Simulation summary

Crystal; Space group; Case; Method; Lattice thermal conductivity along c at 100 K by the Boltzmann equation in HSE06 [W/(m K)]
β-LaSc₃(BO₃)₄; No. 155; temperature: 100; HSE06; 14.07